{"compound": "Ir4Fe2Cr3", "space_group": "Immm, #71", "method": "r²SCAN", "remark": "not the ground state; doubtful: the cell and its end members may not have kept one structure", "mixing energy relative to Fe5Ir4 and Cr5Ir4 in the I4/mmm structure [meV per atom]": -127.9}
{"compound": "Ir4Fe4Cr", "space_group": "I4/mmm, #139", "method": "r²SCAN", "remark": "doubtful: the cell and its end members may not have kept one structure", "mixing energy relative to Fe5Ir4 and Cr5Ir4 in the I4/mmm structure [meV per atom]": -87.80}